Calculated properties

When the (1 1 0) face of Pd₃AuZn₄ [P4/mmm, #123] (10.2 Å thick film) is calculated with vdW-DF2, the calculated band gap is 0.0 eV.
We ran DFT (LDA) on the (1 1 0) face of Ag₂GeSiS₄ [Pmn2₁, #31] (10.3 Å thick film) and found that its calculated band gap is 1.9 eV.
When the (11-20) face of Ti₄NiGaN₂ [P-6m2, #187] (5.9 Å thick film) is calculated with r2SCAN+rVV10, the calculated band gap is 0.0 eV.
When the (101) surface of BaBe2N2 [I4/mcm] (4.7 Å film) is calculated with hybrid DFT (HSE06), the calculated band gap is 2.3 eV.
We ran HSEsol+SOC on Sc4Ni3Sn [C2/m] and found that its calculated band gap is 0.0 eV.
When YBiO₂I₂ [P4mm, #99] is calculated with HSE06+D3, the calculated band gap is 2.7 eV.
We ran DFT (r2SCAN) on LaYS2 [R-3m] and found that its calculated band gap is 0.0 eV.
When CsTlTaCl₆ [P3m1, #156] is calculated with MS1, the calculated band gap is 0.0 eV.
We ran LDA+SOC on the (0 0 1) face of InSn₂ [I4/mmm, #139] (7.4 Å thick film) and found that its calculated band gap is 0.0 eV.
When Zr₃NbN₃ [Cmcm, #63] is calculated with DFT (r2SCAN), the calculated band gap is 0.0 eV.
When a 2D sheet of TlBr [Cmcm, #63] (2-layer) is calculated with TM, the calculated band gap is 2.6 eV. As measured, bulk TlBr (CsCl type, Pm-3m) has a band gap of 2.68 eV (indirect).
When ScIn₂S₄ [C2/m, #12] is calculated with rev-vdW-DF2, the calculated band gap is 0.0 eV.
When the (0001) surface of Nb4W3 [R-3m] (19.4 Å film) is calculated with hybrid DFT (HSE06), the calculated band gap is 0.0 eV.
When the (1 0 0) face of K₂CdSnS₄ [C2, #5] (17.7 Å thick film) is calculated with hybrid DFT (HSE06), the calculated band gap is 2.9 eV. In experiments on bulk K2CdSnS4 (monoclinic), the band gap is 2.2 eV.
We ran DFT (PBEsol) on Cu₂RhTi₃ [P4/mmm, #123] and found that its calculated band gap is 0.0 eV.
When Hf₂Zr₂TiSe₁₀ [Cm, #8] is calculated with optPBE-vdW (remark: doubtful: the gap is so narrow that the bands may be crossed or inverted), the calculated band gap is 0.1 eV.